compound; symmetry; functional; result
rhombohedral CsPbF₃; -; r2SCAN with spin-orbit coupling; "spin splitting at the conduction edge in r2SCAN 334 meV; linear coefficient of the conduction edge's spin splitting in r2SCAN 1.53 eV Å; share of Rashba's pattern in the conduction edge's spins in r2SCAN 100 %; share of the conduction edge's spins on one axis in r2SCAN 50 %; overall share of the conduction edge's spins on one axis in r2SCAN 50 %; valley splitting of the valence edge in r2SCAN 0.000 meV"
NaMo₃Tc₃Te₃Se₅; R3, #146; r2SCAN with spin-orbit coupling; "spin splitting at the conduction edge in r2SCAN 50 meV; valley splitting of the valence edge in r2SCAN 0.000 meV"